Relaxed structures from a DFT study of Ar at the Σ9 (114)[1-10] symmetric tilt grain boundary in bcc Mo

They can include metastable forms and reference structures, such as a clean host or a free molecule. Learned potentials proposed many of the starting structures, and made any amorphous part.

A slab (ArMo143), relaxed in r2SCAN with the first 20 atoms held:
144
Lattice="8.9117 0 0 0 9.4523 0 0 0 38.85" pbc="T T F"
Mo 3.34 0.533 18.124
Mo 7.796 0.533 18.124
Mo 1.112 5.259 18.124
Mo 5.568 5.259 18.124
Mo 3.34 3.082 18.81
Mo 7.796 3.082 18.81
Mo 1.112 7.808 18.81
Mo 5.568 7.808 18.81
Mo 1.112 3.729 20.151
Mo 5.568 3.729 20.151
Mo 3.34 8.455 20.151
Mo 7.796 8.455 20.151
Mo 1.112 1.107 20.379
Mo 5.568 1.107 20.379
Mo 3.34 5.833 20.379
Mo 7.796 5.833 20.379
Mo 3.34 3.213 21.536
Mo 7.796 3.213 21.536
Mo 1.112 7.939 21.536
Mo 5.568 7.939 21.536
Mo 1.112 1.05 6.497
Mo 5.567 1.05 6.497
Mo 3.34 5.776 6.497
Mo 7.795 5.776 6.497
Mo 1.11 3.508 7.136
Mo 5.566 3.508 7.136
Mo 3.338 8.235 7.136
Mo 7.794 8.234 7.136
Mo 3.338 1.495 7.759
Mo 7.794 1.495 7.759
Mo 1.11 6.222 7.759
Mo 5.566 6.222 7.759
Mo 3.339 4.136 8.454
Mo 7.795 4.136 8.454
Mo 1.111 8.862 8.454
Mo 5.567 8.862 8.454
Mo 1.111 2.075 9.287
Mo 5.567 2.075 9.287
Mo 3.339 6.801 9.287
Mo 7.795 6.801 9.287
Mo 1.11 4.683 10.005
Mo 5.566 4.683 10.005
Mo 3.338 9.409 10.005
Mo 7.794 9.409 10.005
Mo 3.339 2.57 10.749
Mo 7.795 2.57 10.749
Mo 1.111 7.296 10.749
Mo 5.567 7.296 10.749
Mo 1.111 0.455 11.473
Mo 5.567 0.455 11.473
Mo 3.339 5.181 11.473
Mo 7.795 5.181 11.473
Mo 1.111 3.089 12.248
Mo 5.567 3.089 12.248
Mo 3.339 7.815 12.248
Mo 7.795 7.815 12.248
Mo 3.339 0.99 12.961
Mo 7.795 0.99 12.961
Mo 1.111 5.716 12.961
Mo 5.567 5.716 12.961
Mo 3.339 3.628 13.723
Mo 7.795 3.628 13.723
Mo 1.111 8.354 13.724
Mo 5.567 8.354 13.724
Mo 1.112 1.517 14.447
Mo 5.567 1.517 14.447
Mo 3.34 6.242 14.447
Mo 7.795 6.243 14.447
Mo 1.112 4.141 15.204
Mo 5.568 4.141 15.204
Mo 3.34 8.867 15.204
Mo 7.796 8.867 15.204
Mo 3.341 2.019 15.926
Mo 7.796 2.019 15.926
Mo 1.113 6.746 15.926
Mo 5.569 6.746 15.926
Mo 3.341 4.676 16.702
Mo 7.797 4.676 16.703
Mo 1.113 9.402 16.703
Mo 5.569 9.402 16.703
Mo 1.113 2.556 17.425
Mo 5.569 2.556 17.425
Mo 3.341 7.282 17.423
Mo 7.797 7.282 17.424
Mo 3.34 0.648 22.171
Mo 7.796 0.648 22.167
Mo 1.114 5.374 22.161
Mo 5.567 5.375 22.161
Mo 1.113 2.685 22.932
Mo 5.568 2.685 22.932
Mo 3.341 7.411 22.925
Mo 7.797 7.41 22.931
Mo 1.114 0.084 23.628
Mo 5.567 0.084 23.628
Mo 3.341 4.81 23.64
Mo 7.796 4.809 23.637
Mo 3.34 2.155 24.425
Mo 7.796 2.154 24.422
Mo 1.11 6.882 24.422
Mo 5.568 6.883 24.422
Mo 1.11 4.281 25.127
Mo 5.57 4.28 25.128
Mo 3.34 9.003 25.141
Mo 7.795 9.007 25.131
Mo 1.111 1.65 25.884
Mo 5.568 1.65 25.884
Mo 3.34 6.373 25.871
Mo 7.795 6.375 25.885
Mo 3.34 3.748 26.616
Mo 7.796 3.754 26.608
Mo 1.115 8.486 26.598
Mo 5.563 8.486 26.598
Mo 3.339 1.117 27.398
Mo 7.795 1.12 27.384
Mo 1.116 5.842 27.383
Mo 5.563 5.843 27.383
Mo 1.125 3.236 28.087
Mo 5.553 3.237 28.087
Mo 3.338 7.966 28.121
Mo 7.795 7.954 28.098
Mo 3.339 5.356 28.828
Mo 1.11 0.629 28.851
Mo 5.567 0.628 28.851
Mo 7.795 5.339 28.853
Mo 3.34 2.714 29.643
Mo 7.796 2.724 29.57
Mo 1.118 7.462 29.562
Mo 5.562 7.462 29.562
Mo 7.795 0.044 30.374
Mo 3.339 0.052 30.398
Mo 1.126 4.808 30.403
Mo 5.554 4.807 30.402
Mo 1.047 2.126 31.022
Mo 5.632 2.129 31.021
Mo 3.34 6.855 31.109
Mo 7.796 6.896 31.09
Mo 3.34 4.245 31.642
Mo 7.796 4.169 31.717
Mo 1.111 8.917 31.693
Mo 5.571 8.917 31.693
Mo 7.796 1.716 32.347
Mo 1.081 6.438 32.346
Mo 5.601 6.441 32.346
Ar 3.356 3.255 34.518
